{"formula": "RbCuCrF6", "sg": "C2", "xc": "r²SCAN+U", "volume [Å³/atom]": 15.0}
{"formula": "Y2PdPt3Ga2", "sg": "P3m1", "xc": "r²SCAN", "volume [Å³/atom]": 18.6}